Calculated properties

| crystal | symmetry | case | method | result |
|---|---|---|---|---|
| InGa3O6 | R3 | - | r²SCAN | average volume per atom 10 Å^3/atom |
| B$_5$C$_{36}$N$_5$ | Cm, no. 8 | - | r²SCAN | average volume per atom 9 Å^3/atom |
| (01$\bar{1}$2)-oriented ScRhW$_3$O$_{12}$ surface | R$\bar{3}$, no. 148 | - | r²SCAN | surface energy γ 0.5 J/m2 |
| MgB50C2 | P-42m | - | r²SCAN | average volume per atom 7 Å^3/atom |
| Cr$_2$Mn$_3$SiC | Fd$\bar{3}$m, no. 227 | - | r²SCAN | average volume per atom 12 Å^3/atom |
| (100)-oriented Li$_4$W$_2$Mn$_3$H$_{18}$ surface | Imm2, no. 44 | spin polarization neglected | r²SCAN | vacuum work function 4.6 eV |
| FeTiAsSe$_2$ | C2/m, no. 12 | - | r²SCAN+rVV10 | formation enthalpy -0.7 eV per atom |
| CaZrO | I41md | - | r²SCAN | formation enthalpy -1.7 eV per atom |
| BiScIrO$_6$ | P312, no. 149 | - | r²SCAN+rVV10 | formation enthalpy -1.8 eV per atom |
| Cu$_2$As | Fm$\bar{3}$m, no. 225 | - | r²SCAN+rVV10 | crystallographic density D$_x$ 7.49 g/cm^3; cohesive energy of the solid 3.76 eV per atom; D(E$_F$) 0.376 per eV per atom |
| (511)-oriented OsCu$_2$Zn$_3$ surface | Cmmm, no. 65 | - | r²SCAN | vacuum work function 4.7 eV |
| Ge$_2$O$_3$ | R$\bar{3}$c, no. 167 | - | r²SCAN+U | total magnetic moment per atom 0.0 μB/atom |
| Nb6Mn6BeGe5 | P-62m | - | r²SCAN+rVV10 | frequency of the highest optical mode at q = 0 neglecting LO–TO splitting 607 cm^-1 |
| Li2FeN2 | Ibam | - | PBEsol | crystallographic density D$_x$ 3.40 g/cm^3; energy above the convex hull of competing phases 9 meV atom⁻¹; D(E$_F$) 0.41 per eV per atom |
| V$_3$Se$_5$ | C2/c, no. 15 | - | r²SCAN+rVV10 | crystallographic density D$_x$ 5.64 g/cm^3; energy above the convex hull of competing phases 50 meV atom⁻¹; cohesive energy of the solid 4.45 eV per atom; D(E$_F$) 0.41 per eV per atom |
| Sc$_7$Zr$_2$S$_{11}$ | P$\bar{1}$, no. 2 | - | r²SCAN+rVV10 | average volume per atom 19 Å^3/atom |